First-principles data

Calculations on Ca3Ni7Al2 in R-3m with r2SCAN yield a nearest neighbours (Ni–Al) of 2.40 Å, a nearest neighbours (Ni–Ni) of 2.48 Å, a nearest neighbours (Ca–Ni) of 2.93 Å and a nearest neighbours (Ca–Al) of 2.98 Å.